compound	symmetry	system	theory	remark	result
ScNi5	P6/mmm	-	LDA	-	density of states within about 0.2 eV of the Fermi level 0.997 states/eV per atom; spin polarisation near the Fermi level -24.02 %; largest spin moment on one atom 0.347 μB
Mn2YGeSi	I4mm, No. 107	-	rMS-RPBEl	-	magnetic moment 0.81 μB/atom
tetragonal NaBSe$_2$	I$\bar{4}$2d	constrained to the AgBSe$_2$ lattice	PBEsol	-	elastic constant C11 122.9 GPa; elastic constant C12 80.07 GPa; elastic constant C13 65.20 GPa; elastic constant C33 69.02 GPa; elastic constant C44 -3.82 GPa
monoclinic Hf$_2$PdSi$_2$	C2/m	-	LDA	-	calculated band gap 0.00 eV
tetragonal CsMnSb	P4/nmm	-	PBEsol+SOC	-	magnetic moment 0.00 μB/atom
orthorhombic Na$_3$PuO$_4$	Fmmm	(001)-plane biaxial strain: +1.2%	HSE06	doubtful	calculated band gap 0.00 eV
monoclinic La$_2$Y$_2$PtCu$_3$	Cm	-	r2SCAN	-	density 7.455 g/cm³; mean distance to the nearest neighbour 2.828 Å; lattice constant a 9.048 Å; lattice constant b 7.795 Å; lattice constant c 11.55 Å; β of the conventional cell 113.0 °
triclinic C$_9$H$_5$N	P$\bar{1}$	-	GW (G0W0@r2SCAN)	-	calculated smallest direct gap 5.296 eV